Calculated properties

Compound	Symmetry	System	Method	Remark	Result
a free-standing (010) film of 6 cation layers cut from polar orthorhombic (Pca21) HfO2	-	polar axis c, with 1 × (O replaced by 2 F) on each face per 26 Å² cell	r2SCAN+rVV10	not checked against measurements	mean cation–anion bond length in cation layer 1 (numbered from the surface, average of the two faces) 2.072 Å; mean cation–anion bond length in cation layer 2 (numbered from the surface, average of the two faces) 2.130 Å; mean cation–anion bond length in cation layer 3 (numbered from the surface, average of the two faces) 2.134 Å
Cu self-diffusion along the coincidence interface of Cu(111) with Ti(0001)	-	surface cell ratio 4:3, misorientation 30°, Ti strain ε1 = -0.6%, ε2 = -0.6%	DFT (PBEsol)	the same calculation in r2SCAN missed its lab check; an idealized interface; metastable, as the host can rebuild around the defect; may depend on the cell's width	activation energy difference relative to bulk diffusion, along the easiest direction -0.60 eV
molecular O2 interstitial defect in a-Ga2O3	-	void-adjacent site where it sits as triplet O2 in charge state 0, neither O bonded to a metal	HSE06 hybrid DFT	a learned potential made the glass; not checked against measurements, and a related check on crystals missed; one site in one model	trap depth E_c − E_t (2-/0) 1.04 eV; trap depth E_c − E_t (-/0) 1.05 eV; trap depth E_c − E_t (2-/-) 1.04 eV
gas-phase dissociative ionization e⁻ + BiPh3 → BiPh2 + Ph⁺ + 2 e⁻	-	-	r2SCAN-D4//ωB97X-D3(BJ)	not checked against measurements	thermodynamic threshold energy at 0 K 10.65 eV
clean (2 × 1) Si(001) surface	-	band of the antisymmetric Si-H stretch of SiH2 bonded to two Si (one mode per cell) at the reacting site after the step SiH2(g) → SiH2* (at the two atoms of one dimer (bare Si and bare Si)), in-plane cell area of 2.4 nm²	r2SCAN+rVV10	the product may have lower forms	d_avg of the bonds involved in the stretching mode 1.483 Å; bond-projected interatomic force constant in Cartesian coordinates 17.0 eV/Å²
the reaction RuHCl(CO)3* + H* → RuCl(CO)3* + H2* on Al-terminated RuAl(100)	-	-	RPBE//rev-vdW-DF2	this method puts whole depositions too far uphill	ΔE_rxn (species adsorbed separately) 0.48 eV
LaF3 (0001)	-	reaction La* + 3 F* + 3 CH3OH(g) → La vacancy + La(OCH3)3(g) + 3 HF(g) at a top La atom (originally bonded to 9 F), surface area of 1.33 nm² per cell	ωB97M-V//r2SCAN+rVV10	r2SCAN+rVV10 missed its lab check on which materials etch	overall reaction energy per removed atom 8.47 eV
amorphous TiO2 surface bearing 4.1 OH groups per nm²	-	reaction MoCl5 → MoCl4* + Cl* at a full inhibitor layer of butylphosphonic acid (bound by BuPO3H2 + OH* → PC4H10O3* + H2O; 3.4 per nm²), less one molecule per cell,, A = 1.46 nm² per cell	rev-vdW-DF2//r2SCAN+rVV10	not checked against measurements; from a constrained structure, not a true saddle; one patch of a glass that a learned potential made; the reference layer relaxed to a lower form	saddle-point energy relative to the isolated reactants 0.25 eV; E_TS − E_IS, with the adsorbed state as initial state (IS) 1.33 eV; E_TS(inhibited) − E_TS(uninhibited), each at its best site 1.36 eV
clean Rh(111)	-	Cl atom (bonded to Al, and to Rh of the surface; one of 2 alike) of intact adsorbed AlCl3, adsorbed at an areal density of 1.01/nm²	RPBE ΔSCF on r2SCAN+rVV10 geometries	not checked against measurements; at best metastable, as a reacted form is lower	Cl 2p3/2 core-level shift (CLS) from Cl bound to Al in gas-phase AlCl3 after conversion to the vacuum scale by adding the adsorbate-free surface's work function -2.83 eV
low-density amorphous InGaZnO4 (5.24 g/cm³)	-	O atom (neighbours Ga at 1.81 Å (which has 3 O), In at 2.15 Å (5 O), In at 2.18 Å (5 O); 2.79 Å from the defect) at an O vacancy (charge +1; the missing O was bonded to 2 Ga and 2 Zn; nearest metals Ga at 1.7 Å, Ga at 1.9 Å, Zn at 2.5 Å, Zn at 3.3 Å and Zn at 3.7 Å)	HSE06 on r2SCAN geometries	not checked against measurements; a learned potential made the glass; this form is never the stable one in HSE06	one-third of the trace of the ¹⁷O hyperfine tensor -46.5 MHz; ¹⁷O HFC tensor principal value of least magnitude -35.4 MHz; principal ¹⁷O hyperfine coupling constant of intermediate magnitude -35.9 MHz; ¹⁷O hyperfine tensor eigenvalue of greatest magnitude -68.1 MHz
lithium- and yttrium-codoped wurtzite ZnO, with 4.17% and 4.17% of cation sites occupied, respectively	-	no applied stress, one SQS realization with cell contents Zn44Li2Y2O48	HSE06 hybrid DFT	this method missed its lab check	theoretical bandgap (counting any defect levels) 2.6 eV
interstitial O at the coincidence interface of C54 TiSi2(001) with Si-terminated 3C-SiC(111)	-	area per solute 0.59 nm², commensurate at 3:7 surface cells, twist angle of 10.7°, in-plane strains of 1.6% and 1% in SiC, lattice axes labelled a < b < c	r2SCAN meta-GGA	not checked against measurements; an idealized interface, with no sites tried inside the SiC	interstitial segregation energy from bulk TiSi2 at the lowest-energy segregation site (negative if exothermic) -2.46 eV
aqueous conversion of [MoO(NH2OH)(OH)3] (square pyramidal, doublet, ligand bound by 1 O on N, protonated at amine N) to [MoO(NH2OH)(OH)3(H2O)] (octahedral, doublet, ligand bound by 1 O on N, protonated at amine N)	-	balanced by liquid water; ligand, in any protonation state: hydroxylamine	ωB97M-V/SMD//B3LYP-D4 with 12 explicit outer waters and a learned potential's vibrations	not checked against measurements; unsure by about 10 kJ/mol	ΔG⦵ at 25 °C 0.0 kJ mol⁻¹
gaseous GaH2(NMe2)	-	name: (dimethylamido)dihydridogallium	r2SCAN-D4//ωB97X-D3(BJ)	not checked against measurements; the ion is at best metastable	electron affinity (adiabatic) 0.12 eV; anion vertical electron detachment energy (VEDE) 0.80 eV
reaction Pt(CO)2(OH2)⁺(g) → Pt(CO)(OH2)(g) + CO⁺(g)	-	-	ωB97M-V//ωB97X-D3(BJ)	not checked against measurements; a structure keeps a stray imaginary mode	0 K dissociation energy 7.32 eV
CaF2	Fm-3m	slip by 1/2[1-10] on (110), between atomic planes 1.92 Å apart	PBEsol on r2SCAN geometries	not checked against measurements	unstable stacking-fault energy, relaxed only along the normal 1328 mJ/m²
net ALD reaction MoBr4(g) + 4 SiH3N(CH3)2(g) → MoSi2(s) + 8 H2(g) + 2 SiBr2(g) + 4 CH3NCH2(g)	-	-	optB88-vdW//rev-vdW-DF2	this method missed its lab check, putting depositions too far uphill	reaction energy from total electronic energies 5.14 eV; Gibbs free energy of reaction at 200 °C and 1 bar partial pressure of each gas -1.19 eV; Gibbs free energy of reaction at 300 °C and 1 bar partial pressure of each gas -2.30 eV; Gibbs free energy of reaction at 400 °C and 1 bar partial pressure of each gas -3.41 eV
amorphous In-Ga-Zn oxide (In:Ga:Zn = 2:1:2)	-	O atom (bonded to 1 In, 1 Ga and 2 Zn at 1.85 to 2.15 Å), defect-free, quenched sample 4	LAK on r2SCAN geometries	such values missed their lab check; a learned potential made the glass	¹⁷O quadrupole coupling constant (C_Q) -2.83 MHz
single Pb adatom on free-standing graphene with a divacancy whose reconstruction gives three five-membered and three seven-membered rings	-	-	rev-vdW-DF2 on r2SCAN+rVV10 geometries	the same calculation in r2SCAN+rVV10 missed its lab check	E_ads at the most favorable site, referenced to the isolated atom, positive for binding 2.22 eV; transition-state energy relative to the isolated atom, for passage through the sheet 6.38 eV; ΔE_min (ref. adatom on pristine sheet) -1.76 eV; transition-state energy of through-layer migration, adatom on the pristine layer as reference 6.85 eV
bcc barium	-	r2SCAN-optimized geometry	PBEsol + Boltzmann transport with a constant relaxation time	the same calculation in r2SCAN missed its lab check on Hall coefficients for a constant mean free path; the structure isn't fully relaxed	ordinary Hall coefficient R_0 in the weak-field limit at 295 K (negative for electron-like carriers) 10.8 ×10⁻¹⁰ m³/C
C + Mn system (two neutral atoms in free space)	-	for the lowest-energy unrestricted determinant found	scalar-relativistic MP2	unlike r2SCAN's	net unpaired electron count at an internuclear distance of 0.7 Å 1; net unpaired electron count at an internuclear distance of 0.9 Å 1; net unpaired electron count at an internuclear distance of 1 Å 1; net unpaired electron count at an internuclear distance of 1.3 Å 1; net unpaired electron count at an internuclear distance of 1.4 Å 1
gaseous Nb(NMe2)5	-	name: pentakis(dimethylamido)niobium	ωB97M-V//ωB97X-D3(BJ)	-	N 2p character of the orbital vacated on vertical ionization 76 %; H 1s character of the orbital vacated on vertical ionization 16 %; hole-orbital RMS radius (vertical ionisation) 2.2 Å
a-In–Ga–Zn–O with cation ratio In:Ga:Zn = 10:1:1	-	Zn atom (neighbours O at 2.01, 2.01, 2.02, 2.13 and 2.43 Å; nearest metal Ga at 3.01 Å; 2.42 Å from the defect) at interstitial H (charge +1; as a hydroxyl; nearest metals Zn at 2.4 Å, In at 2.6 Å, Ga at 2.6 Å, In at 2.7 Å and In at 2.8 Å)	HSE06 on r2SCAN geometries	such values missed their lab check; a learned potential made the glass	C_Q (e²qQ/h) of ⁶⁷Zn 13.1 MHz; quadrupolar asymmetry parameter η_Q 0.73
atomic F adsorbed on bare InP(110)	-	coverage 0.68 per nm²	r2SCAN+rVV10	-	E_def,surf 0.88 eV; interaction energy (E_int) of the distorted fragments, adsorbate and surface -4.25 eV; nonlocal correlation contribution to the adsorption energy (dispersion) -0.04 eV; ΔZPE of adsorption 0.04 eV; highest harmonic wavenumber of the adsorbate 543 cm^-1
Ge(111)–GeO2 interface	-	O atom (bonded to 1 H at 0.97 Å and 1 Ge at 1.73 Å with an angle of 111°; 5.2 Å into the amorphous GeO2 from the interface) in a stack	PBEsol ΔSCF on HSE06 geometries	atoms' shifts narrowly missed their lab check; one small model of the interface	O 1s core-electron binding energy shift (ΔCEBE), with the a-GeO2 interior average set to zero 0.26 eV; initial-state contribution to the O 1s core-level shift relative to the mean line inside the amorphous GeO2 -0.41 eV; final-state term of ΔE_B(O 1s) relative to the mean line inside the a-GeO2 0.67 eV
gallium nitride	-	manganese on the gallium site paired with a gallium monovacancy, μ_tot(q = -2) = 3 μB, μ_tot(q = -3) = 4 μB	DD-r2SCAN	such values missed their lab check	vertical emission energy for radiative electron capture at charge state -2 0.56 eV; E_abs for electron photoemission to the conduction band from q = -3 (vertical) 1.83 eV; vertical transition energy for radiative hole capture, initial charge state -3 1.86 eV; optical ionization energy (vertical) for hole detrapping from charge -2 3.13 eV
O at the Σ7 (321)[-111] symmetric tilt grain boundary in fcc Cu	-	most stable interstitial site, one solute atom per 0.96 nm²	r2SCAN meta-GGA	this method missed its lab check	segregation energy relative to an interstitial site in bulk Cu (negative = favorable segregation) -0.91 eV
gas-phase dissociation CoCp(C2H4) → CoCp + C2H4	-	-	PBE0-D3(BJ)//ωB97X-D3(BJ)	not checked against measurements	ΔE_diss(0 K) 1.89 eV
a-MoO3 with 4.1 OH/nm² (Mo native oxide model)	-	(ethylcyclopentadienyl)(pyrrolyl)ruthenium adsorbed, A = 1.46 nm² per cell	transition-state theory on optB88-vdW//r2SCAN+rVV10	not checked against measurements; one patch of a glass that a learned potential made	Arrhenius parameter E_a of molecular desorption at 250 °C 1.44 eV; log10(k_des/s⁻¹) for molecular desorption at 150 °C 1.0; log10(k_des/s⁻¹) for molecular desorption at 250 °C 4.3; log10(k_des/s⁻¹) for molecular desorption at 350 °C 6.5; log10(k_des/s⁻¹) for molecular desorption at 450 °C 8.1
gas-phase reaction MoCl6 + H2O → MoCl5(OH) + HCl	-	-	ωB97M(2)//PBE0-D3(BJ)	not checked against measurements	heat of reaction at 298 K (ΔH, negative if exothermic) -10.0 kJ mol⁻¹
Ir(211) with adsorbed cyclo-C(CCH)CCHCHCH	-	-	optB88-vdW//rev-vdW-DF2	the same calculation in rev-vdW-DF2 missed its lab check	formation energy relative to CH4(g) and H2(g) 6.65 eV
CH2CHCH2 adsorbate on Ni-terminated δ-Ni2Si(100) (lattice axes b < a < c)	-	-	optB88-vdW//rev-vdW-DF2	the same calculation in rev-vdW-DF2 missed its lab check	formation energy relative to CH4(g) and H2(g) 1.95 eV